Calculated properties

We ran PBE0 on HgBe4S5 (space group I-4) and found that its calculated smallest direct gap is 4.938 eV and its median energy of the optical transitions is 8.767 eV.
When C8H10P2 (space group P21/c) is calculated with HISS, the calculated smallest direct gap is 4.952 eV.